Q: What does PET-MAD-S 1.6 (machine-learned potential) give for PbMg2Ca (P4/mmm, #123)?
A: The lowest optical phonon at the zone centre (negative if imaginary) is 65.29 cm⁻¹.